Simulation summary

Compound	Space group	Theory	Remark	Average distance from the Se site to its 3 nearest neighbors [Å]
NbSe2 (niobium diselenide)	C2/m, no. 12	r2SCAN+D3(BJ)	doubtful: the cell's symmetry or starting geometry may have kept it from a lower structure	2.598
C3H9Br2ISe	C2/c, no. 15	DFT (PBEsol)	-	1.933
PdSeBr	C2/m, no. 12	r2SCAN+rVV10	-	2.411
CaSeO3 (calcium selenite)	P2_1/c, no. 14	DFT (PBEsol)	-	1.723